{"compound": "Ca6Mg2O", "space_group": "Fm-3m", "system": "(111) surface, 17.5 Å film", "method": "HISS", "calculated VBM–CBM gap [eV]": 0.00}
{"compound": "Nb3VW3", "space_group": "Cm", "method": "r²SCAN", "calculated VBM–CBM gap [eV]": 0.00}
{"compound": "SnS", "space_group": "Cmc21", "method": "HSE", "calculated VBM–CBM gap [eV]": 1.40, "measured": "SnS (phase not stated): band gap = 1.1 eV (indirect, bulk)"}
{"compound": "Au3Ag8", "system": "(100) film, about 9 Å thick ({510} on the underlying cubic axes), with Pd for the outermost Ag", "method": "HSE", "calculated VBM–CBM gap [eV]": 0.00}